First-principles data

We ran TASK on an O vacancy near the interface of monoclinic HfO2(001) on amorphous SiO2 (1.7 Å into the monoclinic HfO2 from interface 2, at a site bonded to 3 Hf) (remark: one site in one model; the same calculation in HSE06 missed its lab check) and found that its thermodynamic transition level ε(+1/0) referenced to the valence band maximum of monoclinic HfO2 is 3.82 eV and its thermodynamic transition level ε(0/-2) referenced to the valence band maximum of monoclinic HfO2 is 5.22 eV.